Calculated properties

hybrid DFT (HSE06) run on WMoPtAl₉ (P312), Sn at the Al position (Sn_Al) (site 4 of 4), sublattice concentration 1/27 (remark: doubtful: it includes the strain energy of another functional's geometry) finished: energy of substitution = 1.02 eV
N12 run on TiW₂Al₅ (P4/mmm), neutral Ti vacancy (V_Ti), 32-atom cell, chemical potentials of the pure elements (remark: doubtful: it includes the strain energy of another functional's geometry) finished: defect formation enthalpy ΔH_f = 1.72 eV
DFT (r2SCAN) run on V₆RhCu (Pm3̄), neutral vanadium-on-Cu antisite, periodic cell with 32 atoms finished: density of states within about 0.4 eV of the Fermi energy = 0.944 states/eV per atom
AM05 run on ordered Mg₀.₂₅Cd₀.₇₅Te (P4̄3m), Bi at the Te position (Bi_Te), sublattice concentration 1/16 (remark: doubtful: the moment doesn't fit the electron count, so bands are partly filled on this k-mesh) finished: M_tot per cell = 0.848 μ_B, largest single-site spin moment (m_max) = 0.271 μ_B
DFT (PBEsol) run on La₄Ce₂CoSn₂ (Amm2) finished: theoretical density = 7.501 g/cm³, mean nearest-neighbor separation = 3.059 angstrom, lattice parameter along the a axis = 4.073 angstrom, length of lattice vector b = 14.67 angstrom, cell length c = 8.388 angstrom, average distance between La and its 2 nearest neighbours = 2.948 angstrom
hybrid DFT (HSE06) run on YAP (YAlO₃), W at the Al position (W_Al), sublattice concentration 1/8 (remark: doubtful: differences from other cells or methods may come from unequal k-meshes, smearings or other settings) finished: largest single-site spin moment (m_max) = 1.549 μ_B
DFT (r2SCAN) run on BaAl₂S₄, (100) film, thickness: approx. 8 Å, indexing: ordered cell, substitution: Te for outermost S finished: calculated min. direct gap = 2.926 eV
BEEF-vdW run on Pt₅Al (C2/m), (100) surface, 11.5 Å thick layer finished: density of states within about 0.2 eV of the Fermi energy = 0.825 states/eV per atom
rMS-RPBEl run on KMoPO₅Cl (P4/nmm), (100) surface, 9.7 Å thick layer finished: magnetization M = 0.11 Bohr magnetons per atom
MACE-MPA-0 (machine-learned potential) run on KTlCu2Cl4 (I222), (100) surface, 11.0 Å film finished: specific surface energy = 0.09 J/m²
DFT (PBEsol) run on LaFe₄Al₈ (C2/m), Zn at the Al position (Zn_Al) (10-fold site), sublattice concentration 1/16 finished: lattice parameter along the a axis = 10.09 angstrom, length of lattice vector b = 8.739 angstrom, cell length c = 4.982 angstrom, average distance from the dopant site to its 10 nearest neighbors = 2.662 angstrom, per-atom volume change ΔV/V_0 = -0.072 %
r2SCAN+D3(BJ) run on CaMg3Zn (P21/m) finished: density of states within about 0.2 eV of the Fermi energy = 0.476 states/eV per atom
DFT (PBEsol) run on Li₂CaBr₄ (C2/m) (remark: doubtful) finished: speed of sound (longitudinal, polycrystalline) = 2.099 km/s, transverse elastic wave velocity in the polycrystal = 1.175 km/s, Debye temperature derived from elastic moduli = 128.6 K
DFT (LDA) run on Ti₄Pt₃NiGe₄ (R3m), Pd at the Ni position (Pd_Ni), sublattice concentration 1/4 finished: calculated largest spacing between adjacent energy levels near the Fermi level = 0.792 eV, calculated HOMO-LUMO gap = 0.792 eV
CHGNet 0.3.0 (machine-learned potential) run on BaVRuO6 (P312) (remark: not the ground state) finished: cell volume per atom = 14.9 Å³/atom
B3PW91 run on ordered Mg₀.₁₂₅Zn₀.₈₇₅Se₀.₁₂₅Te₀.₈₇₅ (Cm), neutral Te self-interstitial (Teᵢ), periodic cell with 32 atoms finished: calculated largest spacing between adjacent energy levels near the Fermi level = 1.798 eV, calculated HOMO-LUMO gap = 1.798 eV